Computed values

1. monoclinic Sr2ScUO6 in P21/c: r2SCAN+U electric field gradient V_zz at Sr -4.80 ×10²¹ V/m², Sr-site field-gradient asymmetry parameter 0.28, magnitude of the Sr quadrupole coupling constant 35.4 MHz, highest-frequency Sr NQR line 5.86 MHz, electric field gradient V_zz at Sc 0.50 ×10²¹ V/m², Sc-site field-gradient asymmetry parameter 0.36
2. monoclinic Ba6BiAs2Cl3 in C2/m: r2SCAN+rVV10 electric field gradient V_zz at Bi 15.4 ×10²¹ V/m², Bi-site field-gradient asymmetry parameter 0.09, magnitude of the Bi quadrupole coupling constant 157 MHz, highest-frequency Bi NQR line 26.1 MHz, electric field gradient V_zz at As 3.58 ×10²¹ V/m², As-site field-gradient asymmetry parameter 0.11
3. monoclinic LaRhGa2 in P21/m: r²SCAN electric field gradient V_zz at Ga 6.14 ×10²¹ V/m², Ga-site field-gradient asymmetry parameter 0.10, magnitude of the Ga quadrupole coupling constant 25.4 MHz, highest-frequency Ga NQR line 12.7 MHz
4. orthorhombic ScTi2NiCu2Al3 in Amm2: r²SCAN electric field gradient V_zz at Sc -2.00 ×10²¹ V/m², Sc-site field-gradient asymmetry parameter 0.70, magnitude of the Sc quadrupole coupling constant 10.6 MHz, highest-frequency Sc NQR line 2.16 MHz, electric field gradient V_zz at Ti -2.59 ×10²¹ V/m², Ti-site field-gradient asymmetry parameter 0.49